- Li2Be2PSb (space group P4mm, #99): PET-OMAD-S (machine-learned potential) shear modulus (Hill average) 27.49 GPa, Young's modulus (Hill average) 70.27 GPa, elastic constant C11 123.2 GPa, elastic constant C12 25.93 GPa, elastic constant C13 22.75 GPa, elastic constant C33 91.12 GPa
- MgHg2Zn2Se5 (space group I-4m2): HSE06 density 6.022 g/cm³, mean distance to the nearest neighbour 2.550 Å, lattice constant a 4.188 Å, lattice constant c 29.91 Å, mean distance from the Se site to its 4 nearest neighbours 2.575 Å
- Hf3Ir6Zn2Ga (space group Immm): HSEsol density of states within about 0.4 eV of the Fermi level 0.210 states/eV per atom
- Mg3MoP4 (space group Pmn2_1, #31), uniaxial [100] strain of +1%, laterally clamped: B1WC computed band gap 1.4 eV
- HfPdAgIn (space group F-43m, #216): PET-OMAD-S (machine-learned potential) shear modulus (Hill average) 33.56 GPa, Young's modulus (Hill average) 92.84 GPa, elastic constant C11 147.4 GPa, elastic constant C12 125.3 GPa, elastic constant C44 67.57 GPa, Poisson's ratio (Hill average) 0.383
- V2IrC (space group R3m), -0.5% uniaxial strain along [11-20]: HSE06 computed band gap 0.0 eV
- ScInZr2C4 (space group Cmmm, #65): MACE-MPA-0 (machine-learned potential) bulk modulus 156 GPa
- Ca2AuCuP2 (space group P-6m2, #187): HSE06 volume 20 Å³ per atom
- wurtzite CdTe (space group P63mc): r2SCAN lowest optical phonon at the zone centre (negative if imaginary) 28.33 cm⁻¹
- TaMo3 (space group Fm-3m): r2SCAN+SOC volume 16 Å³ per atom
- ZnCu (space group P-6m2, #187): r2SCAN resistivity at 300 K 4 μΩ cm [lab value: ZnCu (Pm-3m): resistivity 5 μΩ cm]
- In2Al2N3P (space group Cm, #8): LAK (remark: doubtful: it includes the strain energy of another functional's geometry) formation energy -0.6 eV per atom
- Pt7Pd (space group Fm-3m, #225): GFN1-xTB (tight binding) (remark: without LO-TO splitting) highest zone-center phonon frequency 167 cm⁻¹
- Si3C (space group C2/m, #12), +0.75% isotropic strain within the (001) plane: PBEsol computed band gap 0.0 eV
- GaTaO4 (space group C2/m): r2SCAN lattice constant a 12.49 Å, lattice constant b 3.803 Å, lattice constant c 6.599 Å, density 7.008 g/cm³, mean distance to the nearest neighbour 1.888 Å, β of the conventional cell 107.9 °
- ZrNbAlC (space group P-3m1): LDA density of states within about 0.2 eV of the Fermi level 0.331 states/eV per atom
- In2GaAl2P5 (space group I-4m2): PET-MAD-S 1.6 (machine-learned potential) shear modulus (Hill average) 39.92 GPa, Young's modulus (Hill average) 101.3 GPa, elastic constant C11 134.3 GPa, elastic constant C12 28.91 GPa, elastic constant C13 55.89 GPa, elastic constant C33 109.8 GPa
- Cs2HgGeS4 (space group C2, #5): TPSSh computed band gap 3.0 eV
- Nb3VAu2 (space group P1, #1): SevenNet-l3i5 (machine-learned potential) (remark: doubtful: it relaxed to a cell whose proportions differ from the given one's by over 8%) volume 17 Å³ per atom
- TiTaW2 (space group Pmmm, #47): SevenNet-l3i5 (machine-learned potential) shear modulus (Hill average) 47.70 GPa, Young's modulus (Hill average) 133.2 GPa, Poisson's ratio (Hill average) 0.397, longitudinal speed of sound in a polycrystal 4.331 km/s, transverse speed of sound in a polycrystal 1.791 km/s, elastic Debye temperature 236.3 K
- Sr2PtH4 (space group I4/mmm), +1% biaxial strain in the (001) plane: r2SCAN+D3(BJ) volume 15 Å³ per atom
- Sn2Si3C4Ge (space group R3m), at 6 GPa: HSEsol volume 14 Å³ per atom
- BaSrSeSO8 (space group P3m1, #156): MACE-MPA-0 (machine-learned potential) formation energy -2.1 eV per atom
- AgBi3S6 (space group P-1), -1.6% uniaxial strain along [010]: PET-OMat-S (machine-learned potential) volume 25 Å³ per atom